Compound	System	Method	Remark	Migration barrier over 10 Å from the lowest-energy site [eV]
interstitially incorporated Mg in amorphous Al₃O₃N	charge +2, mean over cells	DFT (r2SCAN)	not checked against measurements; a learned potential made the glass; a lower path may be missing	2.61